Simulation summary

## MnIrGa (I4mm)
OFR2 results
remark: not the ground state
magnetic moment: 0.46 μB/atom

## Al₄PAs₂Sb (R3m), under 6 GPa pressure
HSE06 results
calculated smallest direct gap: 1.568 eV

## AgGaTe₂ (I-42d), under biaxial strain of +3% in the (110) plane
PET-OMat-S (machine-learned potential) results
lowest optical phonon at the zone centre (negative if imaginary): 30.88 cm⁻¹

## TiNb₂CN₂ (Amm2)
PET-OMat-S (machine-learned potential) results
remark: without LO-TO splitting
highest zone-center phonon: 585 cm-1